DFT results

K2BaHg2Se4 [C2/m] by r2SCAN+rVV10 -> volume 31.1 Å³ per atom
PdCuRbF$_{5}$ [Pnma] by DFT (r2SCAN) -> bulk over shear modulus 2.08, longitudinal sound speed 3.56 km/s, transverse sound speed 1.93 km/s, mean sound speed 2.15 km/s, Debye temperature 259 K, minimum lattice thermal conductivity 0.68 W/(m K)
C$_{5}$H$_{6}$LiN$_{3}$O$_{3}$ [P2$_{1}$/c] by r2SCAN with spin–orbit coupling -> valence spin splitting 0.00 meV, valence spin splitting coefficient α 0.00 eV Å, conduction spin splitting 0.00 meV, conduction spin splitting coefficient α 0.00 eV Å
GaZr$_{3}$Hf$_{3}$Sb$_{2}$ [P$\bar{6}$2m] by DFT (r2SCAN) -> states at Fermi level with spin-orbit coupling 0.31 per eV per atom